Calculations on RuRh (Pm-3m) with SCAN (remark: doubtful) yield a relative energy E<sub>rel</sub> vs. the CuPt-type polymorph of 436.8 meV/atom. With r²SCAN, we obtain for FeNi (Pm-3m) (remark: doubtful: it includes the strain energy of another functional's geometry) a relative energy E<sub>rel</sub> vs. the CuPt-type polymorph of 31.71 meV/atom. Calculations on NiCu (Cmmm) with MEAM (force field) yield a relative energy E<sub>rel</sub> vs. the CuPt-type polymorph of 90.85 meV/atom. With GGA-PBE, we obtain for TaCu (Pm-3m) (started as P4/mmm) a relative energy E<sub>rel</sub> vs. the CuPt-type polymorph of -66.01 meV/atom. Calculations on AuAg (Pm-3m) with GGA-PBEsol (remark: doubtful: it includes the strain energy of another functional's geometry) yield a relative energy E<sub>rel</sub> vs. the CuPt-type polymorph of 40.33 meV/atom. With MACE-MPA-0 (machine-learned potential), we obtain for TaAl (Pm-3m) a relative energy E<sub>rel</sub> vs. the CuPt-type polymorph of 179.0 meV/atom. With GGA-PBEsol, we obtain for L10 iron palladium (remark: doubtful: it includes the strain energy of another functional's geometry) a relative energy E<sub>rel</sub> vs. the CuPt-type polymorph of -75.75 meV/atom. With PET-OMat-S (machine-learned potential), we obtain for B2 MgSc (Pm-3m) (started as CsCl type) a relative energy E<sub>rel</sub> vs. the CuPt-type polymorph of -56.49 meV/atom.